| crystal | symmetry | case | theory | remark | isotropic ⁹¹Zr hyperfine coupling a [MHz] |
|---|---|---|---|---|---|
| HfZrO4 | #7 | complex of substitutional Ga on the Hf site and substitutional Al on the Hf site, polar orthorhombic phase, Hf and Zr in alternate (001) planes, charge -1, spin 1/2, about C1 symmetry, nucleus: Zr with 7 O at 2.05 to 2.34 Å, 3.5 Å from the atom with the most spin | PBEsol on HSE06 geometries | this charge is never the stable one; the isotropic part is numerically unsure by about 3 MHz; the isotropic part lacks core polarization | 3.78 |